Calculated properties

Compound  System  Theory  Remark  q_IAO(F) in the ground state [e]
nitrided SiO2 on Si(001)  added F atom (bonded to 1 Si at 1.61 Å; 0.7 Å into the amorphous SiO2 from the interface) at a Si dangling bond (backed by three Si, a model of the Pb1 centre) with added F (charge 0; at the interface) in a stack  HSE06 hybrid DFT  one small model of the interface  -0.54
Si3N4 on Si(001)  added F atom (bonded to 1 Si at 1.65 Å; 0.6 Å into the Si from the interface) at an N vacancy with added 2 F (charge +1; 0.2 Å into the Si from the interface) in a stack  HSE06 hybrid DFT  one small model of the interface  -0.54